a-HfO2 (6.7 OH/nm²), tetrakis(dimethylamido)hafnium adsorbed on a full inhibitor layer of methoxytrimethylsilane (bound by SiMe3(OMe) + H* → SiC3H9* + CH4O; 2.5 per nm²), less one molecule per cell,, slab cell with a surface area of 1.19 nm²
functional: r2SCAN+rVV10
remark: one patch of a glass that a learned potential made
d(C_ads–H_surf), shortest: 2.30 angstrom
z(Hf, precursor) − z(top heavy atom, undisturbed layer): 0.3 angstrom
net charge of the adsorbed molecule by Bader charge analysis: 0.01 e